Simulation summary

crystal	space group	case	theory	remark	result	expt.
BiCdBaF	P4/nmm	uniaxially strained by +1% along [001]	DFT-PBE	-	E_strained − E_unstrained 0.235 meV atom⁻¹; longitudinal stress in uniaxial tension (+) or compression (−) 0.257 GPa	-
Al2PAs	Ima2	-	GFN1-xTB (tight binding)	-	shear modulus (VRH average) 33.42 GPa; VRH-averaged elastic modulus E 86.35 GPa; highest Γ-point phonon frequency of the simulation cell 388.8 cm^-1; energy per atom referenced to the R3m atomic arrangement -1.144 meV atom⁻¹	-
Fe3Mn3Ge2	R-3m	-	SevenNet-l3i5 (machine-learned potential)	-	shear modulus (VRH average) 70.43 GPa; VRH-averaged elastic modulus E 188.3 GPa; elastic stiffness coefficient c11 310.4 GPa; elastic stiffness coefficient c12 133.3 GPa; elastic stiffness coefficient c13 122.1 GPa; elastic stiffness coefficient c33 357.7 GPa	-
Zr2HfSiO8	P2/m	-	DFT-PBEsol	-	hole conductivity effective mass (directional harmonic mean) 2.017 mₑ	-
InRuZrMg	F-43m	-	SevenNet-l3i5 (machine-learned potential)	-	V/N 19 A^3/atom	-
wurtzite aluminium antimonide	-	(11-20) plane strained biaxially by +2.4%	DFT-PBEsol	-	E_strained − E_unstrained 11.20 meV atom⁻¹; mean in-plane stress σ_∥ (positive = tensile) 2.516 GPa	-
TaSc3O7	C222_1	(001) plane strained biaxially by -1%	DFT-PBE	-	unit cell dimension a 7.231 Å; cell length b 10.00 Å; length of lattice vector c 7.195 Å; crystal density 5.460 g/cm3; mean nearest-neighbor separation 2.026 Å; shortest Ta nearest-neighbour distance 1.901 Å	-
wurtzite GaAs	P63mc	-	DFT-PBEsol	-	E_form -0.3 eV/atom	GaAs (F-43m): formation enthalpy -71 kJ/mol (298 K)
cubic CsPbF3	Pm-3m	-	PBE+D3(BJ)	-	theoretical bandgap 2.8 eV	-
trigonal tellurium	P3_121	-	DFT-PBE	-	length of lattice vector c 5.954 Å; crystal density 6.149 g/cm3	a = 4.45, c = 5.88 Å (A8), density 6.24 g/cm³ (hexagonal-rhombohedral, 293 K)
C	Fd-3m	+1% biaxial strain in the (111) plane, other dimensions held	GW (G0W0@PBE)	-	theoretical bandgap 5.5 eV	unstrained C (diamond, Fd-3m): band gap 5.5 eV (300 K)
rock-salt LaS	Fm-3m	-	DFT-PBEsol	without LO-TO splitting	maximum zone-center phonon frequency (no LO-TO splitting) 268 cm^-1	-
In3GaBi4	P-43m	-	DFT-PBE	-	bulk elastic modulus 32 GPa	-
H4ScNF4	I4/mcm	under 6 GPa	GLLB-SC	doubtful	hole conductivity effective mass (directional harmonic mean) 1.693 mₑ	-
CuTa	Pm-3m	P4/mmm symmetry prior to optimization	DFT-PBE	doubtful	near-Fermi-level density of states (DOS, window half-width ≈ 0.2 eV) 0.477 states/eV per atom; mean Fermi speed 3.456 10⁵ m/s	-
TaMo2W4Al	P4/mmm	-	DFT-r2SCAN	-	V/N 16 A^3/atom	-